{"compound": "Nb₃TiC₂As₂", "space_group": "P3m1", "system": "zirconium incorporated on the titanium sublattice (Zr_Ti), 1 in 4", "method": "EV93", "density of states within about 0.4 eV of the Fermi energy [states/eV per atom]": 0.311}
{"compound": "AgIrMo₅Ti", "space_group": "Pmm2", "system": "neutral silver-site vacancy (V_Ag), 32-atom cell", "method": "HSE06", "density of states within about 0.4 eV of the Fermi energy [states/eV per atom]": 0.709}
{"compound": "ordered PtSe₁.₆Te₀.₄", "space_group": "P3̄m1", "system": "neutral antisite selenium on the platinum sublattice (Se_Pt) (site 1 of 3), 45-atom cell", "method": "GFN1-xTB (tight binding)", "density of states within about 0.4 eV of the Fermi energy [states/eV per atom]": 0.327}
{"compound": "ordered Sn₀.₄₃₇₅Ge₀.₁₂₅Si₀.₄₃₇₅", "space_group": "P2", "system": "antimony incorporated on the tin sublattice (Sb_Sn) (site 4 of 5), 1 in 14", "method": "LDA", "density of states within about 0.4 eV of the Fermi energy [states/eV per atom]": 0.179}
{"compound": "AlNi₈", "space_group": "I4/mmm", "method": "PBEsol", "density of states within about 0.4 eV of the Fermi energy [states/eV per atom]": 1.454, "near-EF spin polarization [%]": -36.34, "maximum local spin moment [μ_B]": 0.402}
{"compound": "Al₃AgTi", "space_group": "P3m1", "method": "r2SCAN", "density of states within about 0.4 eV of the Fermi energy [states/eV per atom]": 0.568}
{"compound": "PtRhMo₂", "space_group": "P4/mmm", "system": "neutral molybdenum-site vacancy (V_Mo), 32-atom cell", "method": "HSE06", "density of states within about 0.4 eV of the Fermi energy [states/eV per atom]": 0.519}
{"compound": "Mo₂WCr₃C₆", "space_group": "P3m1", "method": "rev-vdW-DF2", "density of states within about 0.4 eV of the Fermi energy [states/eV per atom]": 0.307}
{"compound": "In₄RhIr₃", "space_group": "I4/mmm", "system": "neutral nitrogen in an interstitial position (Nᵢ), 32-atom cell", "method": "HSE06", "density of states within about 0.4 eV of the Fermi energy [states/eV per atom]": 0.385}
{"compound": "In₅CuAg₈", "space_group": "P3m1", "system": "platinum incorporated on the silver sublattice (Pt_Ag) (site 2 of 8), 12.5% Pt", "method": "TASK", "density of states within about 0.4 eV of the Fermi energy [states/eV per atom]": 0.306}
{"compound": "TaVGe", "space_group": "P-62m", "method": "MS2", "density of states within about 0.4 eV of the Fermi energy [states/eV per atom]": 0.446, "near-EF spin polarization [%]": -12.26, "maximum local spin moment [μ_B]": 1.312}
{"compound": "SnCu₃", "space_group": "I4/mmm", "system": "lithium incorporated on the copper sublattice (Li_Cu) (site 2 of 2), 1 in 24", "method": "GAM", "density of states within about 0.4 eV of the Fermi energy [states/eV per atom]": 0.265}
{"compound": "TaZr₃Hf₃N₈", "space_group": "R3̄m", "method": "HSE06", "density of states within about 0.4 eV of the Fermi energy [states/eV per atom]": 0.232}
{"compound": "MnIn₃Mg₂S₈", "space_group": "R3̄m", "system": "silver incorporated on the magnesium sublattice (Ag_Mg), 1 in 4", "method": "LDA", "density of states within about 0.4 eV of the Fermi energy [states/eV per atom]": 0.210, "near-EF spin polarization [%]": 8.27, "net μ_spin per cell [μ_B]": 7.002, "maximum local spin moment [μ_B]": 3.498}
{"compound": "CuIr₄Ca₂Ge₃", "space_group": "C222", "method": "optB88-vdW", "density of states within about 0.4 eV of the Fermi energy [states/eV per atom]": 0.386}
{"compound": "RuBr₃", "space_group": "P6₃/mcm", "method": "HSE06", "remark": "doubtful: the run may have ended in a false, metastable or unconverged electronic or spin state", "density of states within about 0.4 eV of the Fermi energy [states/eV per atom]": 0.421}
{"compound": "Sc₈P₃S₄", "space_group": "C2/m", "system": "neutral scandium-site vacancy (V_Sc) (next to 1 P and 4 S), 30-atom cell", "method": "r2SCAN", "density of states within about 0.4 eV of the Fermi energy [states/eV per atom]": 0.385}
{"compound": "Zn₂AgMg₅", "space_group": "Fmmm", "system": "neutral oxygen in an interstitial position (Oᵢ), 32-atom cell", "method": "LDA", "density of states within about 0.4 eV of the Fermi energy [states/eV per atom]": 0.311}
{"compound": "Au5AgGa2", "space_group": "I4/mcm", "method": "HSEsol", "density of states within about 0.4 eV of the Fermi energy [states/eV per atom]": 0.200}
{"compound": "W₆Ta₅Ti", "space_group": "C2/m", "method": "rSCAN", "density of states within about 0.4 eV of the Fermi energy [states/eV per atom]": 0.870}
{"compound": "antiperovskite Ca₃GeN", "system": "neutral nitrogen-site vacancy (V_N), 35-atom cell", "method": "PBEsol", "density of states within about 0.4 eV of the Fermi energy [states/eV per atom]": 0.626}
{"compound": "AlB2-type TiB₂", "space_group": "P6/mmm", "method": "PBEsol", "density of states within about 0.4 eV of the Fermi energy [states/eV per atom]": 0.138}
{"compound": "Zn₂Pd₈Se", "space_group": "P4/mmm", "system": "bromine incorporated on the selenium sublattice (Br_Se), 1 in 4", "method": "r2SCAN+SOC", "density of states within about 0.4 eV of the Fermi energy [states/eV per atom]": 0.643}
{"compound": "ordered Hf₀.₃₇₅Zr₀.₅Ti₀.₁₂₅N", "space_group": "P3m1", "method": "LDA (VWN)", "density of states within about 0.4 eV of the Fermi energy [states/eV per atom]": 0.283}
{"compound": "GaMo₂TiC₂", "space_group": "P6₃/mmc", "method": "SG4", "density of states within about 0.4 eV of the Fermi energy [states/eV per atom]": 0.441}
{"compound": "Cu3SbSe4", "space_group": "I-42m", "method": "HSE06", "remark": "doubtful: the average over energy may be far from the value at the Fermi level itself, and can even change the other way", "density of states within about 0.4 eV of the Fermi energy [states/eV per atom]": 0.117}
{"compound": "CuZnCr4S8", "space_group": "F222", "method": "HSE06", "density of states within about 0.4 eV of the Fermi energy [states/eV per atom]": 0.225, "near-EF spin polarization [%]": 68.93, "maximum local spin moment [μ_B]": 2.899}
{"compound": "Ta₃HfGe₂", "space_group": "Fmm2", "method": "r2SCAN-L", "density of states within about 0.4 eV of the Fermi energy [states/eV per atom]": 0.561}
{"compound": "In₃Ag₃Ni₄", "space_group": "P3̄m1", "system": "neutral silver-site vacancy (V_Ag) (11-fold site), 30-atom cell", "method": "TM", "density of states within about 0.4 eV of the Fermi energy [states/eV per atom]": 0.616}
{"compound": "PtSnSe₄", "space_group": "P3̄m1", "method": "LDA", "density of states within about 0.4 eV of the Fermi energy [states/eV per atom]": 0.184}
{"compound": "Co₄Fe₃", "space_group": "R3̄m", "system": "neutral cobalt-site vacancy (V_Co) (site 1 of 2), 28-atom cell", "method": "HSE06", "density of states within about 0.4 eV of the Fermi energy [states/eV per atom]": 0.238, "near-EF spin polarization [%]": -21.14, "net μ_spin per cell [μ_B]": 63.64, "maximum local spin moment [μ_B]": 3.256}
{"compound": "Pd₄Hf₃Mg", "space_group": "P4/mmm", "system": "neutral hafnium-site vacancy (V_Hf) (site 3 of 3), 32-atom cell", "method": "LDA", "density of states within about 0.4 eV of the Fermi energy [states/eV per atom]": 0.735}